Calculations on a Ga atom (bonded to 5 O at 1.88 to 2.08 Å) in In-Ga-O in the amorphous phase (In:Ga at. ratio 1:5) (pristine, quenched model 8) with HSE06 on r²SCAN geometries (remark: such values missed their lab check; a learned potential made the glass) yield a quadrupole coupling C_Q of ⁷¹Ga of -13.8 MHz. With LAK on r²SCAN geometries, we obtain for a Ga atom (bonded to 4 O; 3.79 Å from the defect) at an O vacancy (charge 0; the missing O was bonded to 2 Ga and 1 Zn; nearest metals Zn at 1.6 Å, Ga at 1.7 Å, Ga at 1.7 Å, Ga at 3.2 Å and Ga at 3.7 Å) in Ga-Zn-O in the amorphous phase (Ga:Zn at. ratio 5:1) (remark: such values missed their lab check; a learned potential made the glass) a quadrupole coupling C_Q of ⁷¹Ga of 18.2 MHz.